Calculations on adsorbed CH₃CH(CH₃)NH₂ on θ-CuAl₂(101) with mixed Al/Cu termination with RPBE//rev-vdW-DF2 (remark: the same calculation in rev-vdW-DF2 missed its lab check on binding energies) yield a free energy of adsorption with harmonic vibrational contributions at 200 °C and 10 Pa of 0.78 eV, a free energy of adsorption with harmonic vibrational contributions at 300 °C and 10 Pa of 1.04 eV and a free energy of adsorption with harmonic vibrational contributions at 400 °C and 10 Pa of 1.29 eV. Calculations on RhCl3 adsorbed on Rh(100) with RPBE//rev-vdW-DF2 (remark: the same calculation in rev-vdW-DF2 missed its lab check on binding energies; a pose with a barely broken bond is lower; some starts fell apart, so it may be short-lived) yield a free energy of adsorption with harmonic vibrational contributions at 200 °C and 10 Pa of -2.03 eV, a free energy of adsorption with harmonic vibrational contributions at 300 °C and 10 Pa of -1.73 eV and a free energy of adsorption with harmonic vibrational contributions at 400 °C and 10 Pa of -1.44 eV. Calculations on adsorbed Al(CH₃)BrCl on the Al-terminated ZrAl₃(110) slab in the D0₂₃ structure with rev-vdW-DF2 (remark: this method missed its lab check on binding energies) yield a free energy of adsorption with harmonic vibrational contributions at 200 °C and 10 Pa of -0.65 eV, a free energy of adsorption with harmonic vibrational contributions at 300 °C and 10 Pa of -0.38 eV and a free energy of adsorption with harmonic vibrational contributions at 400 °C and 10 Pa of -0.12 eV. Calculations on AlF2I adsorbed on Al-terminated NiAl(100) with optB88-vdW//rev-vdW-DF2 (remark: the same calculation in rev-vdW-DF2 missed its lab check on binding energies) yield a free energy of adsorption with harmonic vibrational contributions at 200 °C and 10 Pa of -1.65 eV, a free energy of adsorption with harmonic vibrational contributions at 300 °C and 10 Pa of -1.39 eV and a free energy of adsorption with harmonic vibrational contributions at 400 °C and 10 Pa of -1.13 eV.